Crystal, Symmetry, System, Theory, Remark, Result
(112̄0)-oriented V₂RhC surface, R3m, d_slab = 8.5 Å, r2SCAN, -, DOS within ~0.2 eV of EF 0.843 states/eV per atom
GaAlN2, Cm, -, r2SCAN, -, calculated max. energy gap near EF 3.476 eV; calculated highest occupied to lowest unoccupied eigenvalue gap 3.476 eV
SrMgHfPt₂, I4̄m2, -, r2SCAN+SOC, doubtful: it includes the strain energy of another functional's geometry, formation energy from the elements -0.87 eV per atom
TiIrPt, P6₃/mmc, -, optB88-vdW, doubtful: it includes the strain energy of another functional's geometry, formation energy from the elements -0.81 eV per atom
(110)-oriented VPt₄Pd₂ surface, C2/m, d_slab = 10.5 Å, r2SCAN+SOC, doubtful: it includes the strain energy of another functional's geometry, surface energy σ 2.04 J/m²
Ga₃SiCN₃, Pm, "neutral N(Ga) (site 1 of 3), 32-site supercell", LDA, -, M_tot per cell 2 μ_B; largest local spin magnetic moment μ_spin 0.801 μ_B
Ti₆Ir₇Al₁₆, Fm3̄m, -, optB86b-vdW, doubtful, DOS within ~0.4 eV of EF 0.533 states/eV per atom
(010)-oriented MgZn₆Ga₂ surface, Immm, d_slab = 3.7 Å, HSE06, -, DOS within ~0.2 eV of EF 0.489 states/eV per atom
Ba3Pd2Zn4, C2/m, "Ni substituting for Zn (next to 1 Pd and 2 Zn), 1 in 12", HSE06, -, ΔE_sub 0.44 eV
Au₃Al₂, Pnma, "Cu(Au) (next to 6 Al and 4 Au), substitution level 1/24", MACE-MPA-0 (machine-learned potential), -, ΔE_sub 0.61 eV
ordered In₀.₂Ga₀.₈As₀.₈Sb₀.₂, Cm, -, PBEsol, -, bulk elastic modulus 62 GPa
In₃Ga₄P₃As₄, Cm, "Si(P) (site 2 of 3), substitution level 1/9", LDA, doubtful: it includes the strain energy of another functional's geometry, ΔE_sub 1.57 eV